| compound | case | theory | remark | result |
|---|---|---|---|---|
| free-standing (001) slab of polar orthorhombic (Pca21) Hf0.5Zr0.5O2 with 8 cation layers | polar axis c, Hf and Zr in alternate planes, with 2 H2O taken up on each face and 1 × (H⁺ taken off on the positive face and H⁺ added on the negative face) per 26 Å² cell | one-shot HSE06 on r²SCAN+rVV10 orbitals and geometries | not checked against measurements; rough, as the bare film leaves this phase | E_ads(H2O) per cell vs. the bare slab (negative = favourable) -4.531 eV |
| a free-standing (111) film of 10 cation layers cut from polar orthorhombic (Pca21) ZrO2 | polar axis c, with 4 H2O taken up on each face and 1 × (H⁺ taken off on the positive face and H⁺ added on the negative face) per 46 Å² cell | r²SCAN+rVV10 | not checked against measurements; the bare film is only metastable | E_ads(H2O) per cell vs. the bare slab (negative = favourable) -11.780 eV |
| a free-standing (010) film of 6 cation layers cut from polar orthorhombic (Pca21) HfO2 | polar axis c, with 2 × (O added as a peroxide) on each face per 26 Å² cell | r²SCAN+rVV10 | not checked against measurements; the bare film is only metastable | ΔE_rxn for bare film + O2 → surface peroxide, per O added (negative if exothermic) 0.027 eV; change in ionization potential relative to the bare film (from the bulk VBM, averaged over both surfaces) 1.05 eV |